DFT results

We ran r2SCAN+rVV10 on AlHSe (space group Pnnm) and found that its formation energy is -0.56 eV atom⁻¹.
When AuTlF4 (space group P4/m) is calculated with DFT (r2SCAN), the formation energy is -1.52 eV atom⁻¹.
We ran DFT (r2SCAN) on ReZrB (space group P-62m) and found that its formation energy is -0.47 eV atom⁻¹.
We ran DFT (r2SCAN) on RhNi3MnLu (space group R3m) and found that its formation energy is -0.40 eV atom⁻¹.